Formula, Symmetry, Method, Remark, Highest zone-center phonon [cm⁻¹]
SrAl₂ZrO₆, P4/mmm, rigid-ion Morse (force field), without LO-TO splitting, 885